formula  symmetry  theory  remark  result
GeBi2SeTe3  R3m  r2SCAN+rVV10  without LO-TO splitting  highest optical phonon frequency at Γ 183 cm-1
ZrNbMoIr  F-43m  TM  -  cell volume per atom 16.9 Å3/atom
Pt₅Zn₃  R-3m  r2SCAN+D3(BJ)  -  cell volume per atom 14.4 Å3/atom
NaCdSb  P4/nmm  r2SCAN+rVV10  -  orientationally averaged effective hole mass (harmonic average) 0.168 m0